Calculated properties

* Ga2Al3P2As3 (Imm2), (100) surface, 4.0 Å film: DFT (PBEsol) (remark: doubtful: it includes the strain energy of another functional's geometry) surface energy 0.72 J/m2
* Pt3Hg (Pm-3m), (111) surface, 6.9 Å film: optB88-vdW (remark: doubtful: it includes the strain energy of another functional's geometry) surface energy 1.21 J/m2
* Rh2SiGe (Pmc21), (010) surface, 12.9 Å film: PET-OMAD-S (machine-learned potential) surface energy 2.40 J/m2
* tetragonal thallium monoselenide (I4/mcm, #140), (101)-oriented surface, t_film = 5.2 Å: DFT (PBE) (remark: doubtful: it includes the strain energy of another functional's geometry) surface energy 0.13 J/m2
* rhombohedral TiNbCN (R3m, #160), (112̄0)-oriented surface, t_film = 7.7 Å: MACE-MPA-0 (machine-learned potential) surface energy 2.50 J/m2
* monoclinic MgZn₂O₃ (C2/m, #12), (100)-oriented surface, t_film = 8.9 Å: rigid-ion Morse (force field) surface energy 1.96 J/m2
* CoCuAl (I4mm), (100) surface, 5.7 Å film: r2SCAN meta-GGA (remark: doubtful: it includes the strain energy of another functional's geometry) surface energy 2.31 J/m2
* tetragonal Pb₃SnSeTe₃ (P4/mmm, #123), (110)-oriented surface, t_film = 12.9 Å: DFT (PBE) surface energy 0.08 J/m2